First-principles data

When a Re-for-Al substitution in ordered Sc0.125Al0.875N (space group No. 8) (an ordered alloy, on the 2a site with 4 N neighbours at a mean 1.91 Å) is calculated with HSE06 (remark: a charge may not be stable), the minimum stable charge q_min is -3 e. When a Se-for-O substitution in WO3 (space group No. 14) (on the 4e site with 2 W neighbours at a mean 1.97 Å) is calculated with r²SCAN with HSE06 band edges (remark: a lower state may be missing; a further charge may be stable), the minimum stable charge q_min is 0.00 e. We ran r²SCAN+rVV10 with HSE06 band edges on vanadium (V, which isn't a vacancy) on Sb's site in stibnite Sb2S3 (space group Pnma) (on the 4c site with 5 S neighbours at a mean 2.70 Å) (remark: a charge may not be stable; a further charge may be stable; this method missed its lab check) and found that its minimum stable charge q_min is -4 e. When a Bi-for-Se substitution in monoclinic As2Se3 (on the 4e site with 2 As neighbours at a mean 2.45 Å) is calculated with HSE06 (remark: a further charge may be stable; not checked against measurements), the minimum stable charge q_min is -1 e. We ran HSE06 on Pt at an interstitial site in sellaite (MgF2) (remark: a further charge may be stable; a lower state may be missing; this method missed its lab check) and found that its minimum stable charge q_min is -2 e. We ran DD-RSH-CAM on a Pb-for-Al substitution in Al7BN8 (space group No. 8) (an ordered alloy, on the 4b site with 4 N neighbours at a mean 1.90 Å) (remark: the carriers may be the host's own; a charge may not be stable; this method missed its lab check) and found that its minimum stable charge q_min is -3 e. When a Re-for-Zn substitution in ordered Mg0.5Zn0.5O (space group No. 26) (an ordered alloy) is calculated with r²SCAN with HSE06 band edges, the minimum stable charge q_min is 0.00 e. We ran r²SCAN with HSE06 band edges on Re on Al's site in Ga3AlP4 (space group P-43m) (an ordered alloy) and found that its minimum stable charge q_min is -1 e. We ran HSE06 on Co on In's site in InAl3P4 (space group P-43m) (an ordered alloy) (remark: this method missed its lab check) and found that its minimum stable charge q_min is -1 e. We ran r²SCAN with HSE06 band edges on Cr at an interstitial site in fluorite CaF2 (remark: a lower state may be missing; a charge may not be stable; a further charge may be stable) and found that its minimum stable charge q_min is -4 e. We ran r²SCAN with HSE06 band edges on Au at an interstitial site in rutile GeO2 (space group No. 136) (remark: a lower state may be missing) and found that its minimum stable charge q_min is 0.00 e.